Simulation summary

* hexagonal FeGa (P6/mmm, No. 191): r2SCAN meta-GGA lowest optical phonon at the zone centre (negative if imaginary) 104.1 cm⁻¹
* monoclinic Y2C3N6 (C2/m, No. 12), -2.4% equibiaxial strain in (001): r2SCAN meta-GGA volume 12 Å³ per atom